Computed values

formula & space group & functional & remark & energy of mixing from InSe and AlSe in the Fm-3m structure [meV/atom] \\
\hline
ordered Al$_{0.25}$In$_{0.75}$Se & Pm-3m, cubic & HSE06 & doubtful: the cell and its end members may not have kept one structure & 36.24 \\